Task: estimate the HSE06 on r2SCAN+rVV10 geometries result for polar orthorhombic (Pca21) ZrO2 with Sr on 3.12% of the cation sites and compensating vacancies on 1.56% of the O sites (clamped to the polar phase's (111) plane at +3% biaxial strain, in its own lowest orientation, one quasi-random Zr31SrO63 cell) (remark: not checked against measurements).
Answer: energy relative to the polar Pca21 film 0.0 meV per formula unit

Q: What does r2SCAN+rVV10 give for t-phase Hf0.5Zr0.5O2 (space group P42/nmc) with 6.25 cation% Si (film constrained in plane to the (111) net of the polar phase, biaxially strained by -1%, own lowest-energy orientation, alloy modeled by one Hf15Zr15Si2O64 SQS) (remark: this method missed its lab check; the tetragonal cell is distorted, and is tetragonal only on average)?
A: The energy relative to the polar Pca21 film is -40.9 meV per formula unit.

Q: What does DFT (r2SCAN) give for HfO2:Sr (Pca2₁, 3.12% cation-site substitution, 1.56% of O sites vacant for charge balance) (film constrained in plane to the (111) net of the polar phase, biaxially strained by +2%, own lowest-energy orientation, alloy modeled by one Hf31SrO63 SQS) (remark: not checked against measurements)?
A: The energy relative to the polar Pca21 film is 0.0 meV per formula unit.

Q: What does DFT-LDA give for ZrO2:Al (Pca2₁, 6.25% cation-site substitution, 1.56% of O sites vacant for charge balance) (film constrained in plane to the (001) net of the polar phase, biaxially strained by +1%, own lowest-energy orientation, alloy modeled by one Zr30Al2O63 SQS) (remark: not checked against measurements)?
A: The energy relative to the polar Pca21 film is -3.9 meV per formula unit.

Q: What does DFT (PBEsol) give for t-phase Hf0.5Zr0.5O2 (P42/nmc) with 3.12% Mg (cation-site basis) and 1.56% compensating O vacancies (O-site basis) (film constrained in plane to the (111) net of the polar phase, biaxially strained by -2%, own lowest-energy orientation, alloy modeled by one Zr16Hf15MgO63 SQS) (remark: the same calculation in r2SCAN+rVV10 missed its lab check; the tetragonal cell is distorted, and is tetragonal only on average)?
A: The energy relative to the polar Pca21 film is 12.1 meV per formula unit.

Task: estimate the DFT-LDA result for (Y, Ta):ZrO2, antipolar orthorhombic Pbca, Y/(all cations) = 6.25%, Ta/(all cations) = 6.25% (film constrained in plane to the (001) net of the polar phase, biaxially strained by 0%, own lowest-energy orientation, alloy modeled by one Zr28Y2Ta2O64 SQS) (remark: not checked against measurements).
Answer: energy relative to the polar Pca21 film -13.2 meV per formula unit

Q: What does HSE06 on r2SCAN+rVV10 geometries give for t-phase HfO2 (space group P42/nmc) with 6.25 cation% Ti (film constrained in plane to the (001) net of the polar phase, biaxially strained by -2%, own lowest-energy orientation, alloy modeled by one Hf30Ti2O64 SQS) (remark: the same calculation in r2SCAN+rVV10 missed its lab check; the tetragonal cell is distorted, and is tetragonal only on average)?
A: The energy relative to the polar Pca21 film is 24.2 meV per formula unit.

Task: estimate the DFT-LDA result for Sc-substituted Pbca ZrO2 (antipolar orthorhombic), Sc/(all cations) = 6.25%, compensating O vacancy site fraction = 1.56% (film constrained in plane to the (001) net of the polar phase, biaxially strained by -3%, own lowest-energy orientation, alloy modeled by one Zr30Sc2O63 SQS) (remark: not checked against measurements).
Answer: energy relative to the polar Pca21 film -82.8 meV per formula unit

Task: estimate the HSE06 on r2SCAN+rVV10 geometries result for ZrO2 (Pca2₁) doped with Si at 6.25% of the cation sublattice (film constrained in plane to the (111) net of the polar phase, biaxially strained by -2%, own lowest-energy orientation, alloy modeled by one Zr30Si2O64 SQS) (remark: not checked against measurements; the polar phase is strongly distorted; the best-oriented polar phase is strongly distorted).
Answer: energy relative to the polar Pca21 film 0.0 meV per formula unit

Q: What does HSE06 on r2SCAN+rVV10 geometries give for HfO2 with the monoclinic P21/c crystal structure (pinned to the (011) surface mesh of the polar phase at +2% biaxial strain, own lowest-energy film orientation) (remark: not checked against measurements)?
A: The energy relative to the polar Pca21 film is 51.0 meV per formula unit.

Task: estimate the r2SCAN+rVV10 result for HfO2:Ba (Pca2₁, 3.12% cation-site substitution, 1.56% of O sites vacant for charge balance) (film constrained in plane to the (111) net of the polar phase, biaxially strained by -3%, own lowest-energy orientation, alloy modeled by one Hf31BaO63 SQS) (remark: not checked against measurements).
Answer: energy relative to the polar Pca21 film 0.0 meV per formula unit

Task: estimate the r2SCAN+rVV10 result for ZrO2:Ca (Pca2₁, 3.12% cation-site substitution, 1.56% of O sites vacant for charge balance) (film constrained in plane to the (001) net of the polar phase, biaxially strained by 0%, own lowest-energy orientation, alloy modeled by one Zr31CaO63 SQS) (remark: not checked against measurements).
Answer: energy relative to the polar Pca21 film 0.0 meV per formula unit

Q: What does HSE06 on r2SCAN+rVV10 geometries give for m-phase Hf0.5Zr0.5O2 (P21/c) with a germanium content of 6.25% of all cations (film constrained in plane to the (111) net of the polar phase, biaxially strained by -1%, own lowest-energy orientation, alloy modeled by one Hf15Zr15Ge2O64 SQS) (remark: not checked against measurements; the monoclinic phase is strongly distorted)?
A: The energy relative to the polar Pca21 film is -30.2 meV per formula unit.

Q: What does DFT (r2SCAN) give for t-phase Hf0.5Zr0.5O2 (P42/nmc) with 6.25% Gd (cation-site basis) and 1.56% compensating O vacancies (O-site basis) (film constrained in plane to the (111) net of the polar phase, biaxially strained by +1%, own lowest-energy orientation, alloy modeled by one Hf15Zr15Gd2O63 SQS) (remark: the same calculation in r2SCAN+rVV10 missed its lab check; the tetragonal cell is distorted, and is tetragonal only on average)?
A: The energy relative to the polar Pca21 film is 22.4 meV per formula unit.

Task: estimate the r2SCAN+rVV10 result for the antipolar Pbca phase of HfO2 with uncompensated oxygen vacancies at 3.12% of the oxygen sites (pseudomorphic to the polar phase's (111) plane biaxially strained by -2%, adopting its own minimum-energy orientation, Hf32O62 cell) (remark: not checked against measurements).
Answer: energy relative to the polar Pca21 film -26.6 meV per formula unit

Q: What does r2SCAN+rVV10 give for polar orthorhombic (Pca21) HfO2 with Mg on 3.12% of the cation sites and compensating vacancies on 1.56% of the O sites (clamped to the polar phase's (111) plane at +2% biaxial strain, in its own lowest orientation, one quasi-random Hf31MgO63 cell) (remark: not checked against measurements)?
A: The energy relative to the polar Pca21 film is 0.0 meV per formula unit.